Computed values

At the mBEEF level, B2 LiTl (110) (12.1 Å thick layer) shows a WF of 3.72 eV.
According to MS-B86bl, intermetallic TiPdAl (101̄0) (#194) (11.5 Å thick layer) has a WF of 4.73 eV.